First-principles data

PBEsol on r2SCAN+rVV10 geometries run on ferroelectric Pca2_1 Hf0.5Zr0.5O2(001) film sandwiched between O-terminated IrO2(100) electrodes under short-circuit conditions, 10 cation planes thick, ordered alloy, rutile IrO2 strained to fit the film, abrupt single-domain model, polarization counted from cubic fluorite (remark: not checked against measurements; the film became distorted at an interface) finished: electric field in the film perpendicular to the interfaces (positive in the polarisation direction) = -8.3 MV/cm
PBEsol on r2SCAN+rVV10 geometries run on short-circuited Pt(111)/Hf0.5Zr0.5O2(111)/Pt(111) capacitor with the film in the ferroelectric Pca2_1 phase, 6 cation planes thick, ordered alloy, fcc Pt strained to fit the film, abrupt single-domain model, polarization counted from cubic fluorite, with 1/2 H added for each outermost cation at its top interface, polarized toward the top interface (remark: not checked against measurements; an electrode reconstructed) finished: electric field in the film perpendicular to the interfaces (positive in the polarisation direction) = -1.4 MV/cm